[r²SCAN] Ru₇IrO₁₆ [Immm], (011)-oriented surface, O termination above RuO₂, O, Ru, O, RuO₂, O, Ru, O and IrO₂ and, on the other side, Ru termination above O, RuO₂, O, Ru, O and IrO₂: average surface energy = 1.92 J/m², azimuthally averaged mean surface stress (tensile > 0) = -0.3 N/m